{"compound": "Ti3Ni2Pt", "space_group": "P2/m", "method": "r2SCAN meta-GGA", "average Bader charge of Ti [e]": 1.32, "average Bader charge of Ni [e]": -1.15, "average Bader charge of Pt [e]": -1.66}
{"compound": "HfCoPt2", "space_group": "I4/mmm", "method": "r2SCAN meta-GGA", "average Bader charge of Hf [e]": 1.86, "average Bader charge of Co [e]": 0.18, "average Bader charge of Pt [e]": -1.02}
{"compound": "AgMnO2", "space_group": "C2/m", "method": "r²SCAN+U", "average Bader charge of Ag [e]": 0.53, "average Bader charge of Mn [e]": 1.82, "average Bader charge of O [e]": -1.18}
{"compound": "Zr2Se3", "space_group": "P-31c", "method": "r2SCAN meta-GGA", "average Bader charge of Zr [e]": 1.77, "average Bader charge of Se [e]": -1.18}